Calculated properties

Calculations on intermetallic Fe₃Mn₂Pt₄Au₃ in P2/m, No. 10 with HISS yield a net moment of 1.1 μB per atom. Calculations on the ruthenium oxide RuO₂ in C2/m, No. 12 with WC yield a density of states within about 0.2 eV of the Fermi level of 0.547 states/eV per atom.